r²SCAN+rVV10 gives a 5-layer stack of WS2 in AbA BcB AbA BcB CbC stacking (sites lettered from the bottom, anions in capitals) (remark: not checked against measurements) a conduction band minimum relative to the vacuum above (at 0.53 of the way from Γ to K) of -4.089 eV, a share of the conduction band minimum on layer 1 from the bottom of 9 %, a share of the conduction band minimum on layer 2 from the bottom of 20 %, a share of the conduction band minimum on layer 3 from the bottom of 37 %, a share of the conduction band minimum on layer 4 from the bottom of 24 % and a share of the conduction band minimum on layer 5 from the bottom of 9 %.